{"compound": "ScVMoO7", "space_group": "P-1", "method": "r²SCAN+U", "shear elastic modulus [GPa]": 21, "Young's modulus E [GPa]": 58}
{"compound": "tetragonal Fe5SiB2", "space_group": "No. 140", "system": "point defect F_i", "method": "r²SCAN", "single-atom fluorine binding energy in the host [eV]": 0.07, "lattice volume expansion due to a single fluorine interstitial [Å^3]": 10.6, "change in total magnetization of the cell upon insertion of one F atom [Bohr magnetons]": 0.65}
{"compound": "tetragonal AgCuCdSiSe4", "space_group": "No. 82", "method": "r²SCAN+rVV10", "elongation of the equilibrium morphology": 1, "flatness of the minimum-surface-energy crystal shape": 1.373, "largest {hkl} Wulff area fraction [%]": 21, "surface energy weighted by Wulff facet area fractions [J m⁻²]": 0.53, "formation energy of a 5 nm nanoparticle [eV/atom]": -0.332, "equilibrium morphology sphericity": 0.94}
{"compound": "tetragonal MnBe3", "space_group": "No. 123", "method": "r²SCAN", "average vacancy-set energy [eV]": 1.92}